Calculated properties

## indium gallium zinc oxide in #160, As<sub>Zn</sub>, ordered cell, q = +1, no phonon-electron scattering, n<sub>def</sub> = 1e20 cm⁻³, isotropic average
r²SCAN + T-matrix and Boltzmann transport results
remark: this method missed its lab check on dopants that give free carriers; the defect's scattering is probably a little low; the real, disordered material conducts heat much less well; probably a little high, from the phonon mesh
reduction of the lattice thermal conductivity at 300 K: 29 %
added thermal resistivity at 300 K: 17 m K/kW

## 4H-silicon carbide in #186, Mg<sub>C</sub>, 4H, Mg_C(k), q = 0, relaxed to an off-site Mg_i–V_C-like geometry, n<sub>def</sub> = 1×10²⁰ cm⁻³, orientational average
HSE06 (partly with r²SCAN force constants) + T-matrix and Boltzmann transport results
remark: the same calculation in r2SCAN missed its lab check; from a small supercell, whose images affect the defect strongly
reduction of the lattice thermal conductivity at 300 K: 64 %
added thermal resistivity at 300 K: 3.8 m K/kW

## magnesium oxide, B<sub>Mg</sub>, 1E20 defects/cm3 of charge -1, B relaxes away from the ideal site, phonon scattering by carriers not included
HSE06 (partly with r²SCAN force constants) + T-matrix and Boltzmann transport results
remark: the same calculation in r2SCAN missed its lab check on dopants that give free carriers; the defect's scattering is probably a little low
reduction of the lattice thermal conductivity at 300 K: 32 %
added thermal resistivity at 300 K: 8.7 m K/kW

## corundum (aluminum oxide), Sc<sub>Al</sub>, charge state 0, defect concentration 1×10²⁰ cm⁻³, orientational average
HSE06 (partly with r²SCAN force constants) + T-matrix and Boltzmann transport results
remark: the same calculation in r2SCAN missed its lab check
reduction of the lattice thermal conductivity at 300 K: 11 %
added thermal resistivity at 300 K: 3.4 m K/kW

## gallium arsenide, S<sub>As</sub>, 1×10²⁰ cm⁻³ of defects in the +1 charge state, neglecting phonon-carrier scattering
HSE06 (partly with r²SCAN force constants) + T-matrix and Boltzmann transport results
remark: the same calculation in r2SCAN missed its lab check on dopants that give free carriers; the defect's scattering is probably a little low
reduction of the lattice thermal conductivity at 300 K: 15 %
added thermal resistivity at 300 K: 3.9 m K/kW